YZrF6 [Fm-3m]; r2SCAN; formation energy: -3.93 eV per atom
In3NbO4 [Imm2]; WC; theoretical band gap: 1.24 eV
rhombohedral MgIn₂O₄ [R3m, No. 160]; LDA (remark: doubtful: it includes the strain energy of another functional's geometry); formation energy: -2.18 eV per atom
Au2AgCuIn2 [C2]; MACE-MPA-0 (machine-learned potential); formation energy: -0.07 eV per atom
monoclinic SbGaSe₂Te [Cm, No. 8]; HSE06+D3(BJ) (remark: doubtful: it relaxed to a cell whose proportions differ from the given one's by over 8%); formation energy: -0.32 eV per atom
hexagonal Ta₃Ti₃Ge₂Si [P-62m, No. 189]; HSE06; formation energy: -0.63 eV per atom
Ag2Pb2BrCl5 [Cm]; HSEsol; theoretical band gap: 3.57 eV
rhombohedral TiWC₂ [R3m, No. 160]; HSE06; lowest optical phonon at the zone centre (negative if imaginary): 210.1 cm⁻¹
La8Se11S [Pm]; HSE06; formation energy: -2.31 eV per atom
cubic NaPbIrH₆ [F-43m, No. 216]; HSE06; theoretical smallest direct gap: 2.965 eV
tetragonal SrTiPt [P4/nmm, No. 129]; LAK; volume: 25.8 Å³ per atom
orthorhombic W₃MoS₈ [Pmm2, No. 25]; rVV10; volume: 18.6 Å³ per atom